Simulation summary

Calculations on orthorhombic Li₂ZnBr₂Cl₂ (Cmm2) with r2SCAN yield a mean high-frequency relative permittivity of 2.764 and a mean long-wavelength refractive index of 1.662. Calculations on rhombohedral Y₃Lu₃WO₁₂ (R3) with PBEsol yield a mean high-frequency relative permittivity of 4.716, a mean long-wavelength refractive index of 2.172 and a n_e − n_o of -0.053.